## Na3ReO4 (Imm2)
MACE-MPA-0+D3(BJ) (machine-learned potential) results
remark: without LO-TO splitting
ω$_{max}$(Γ): 891 cm^-1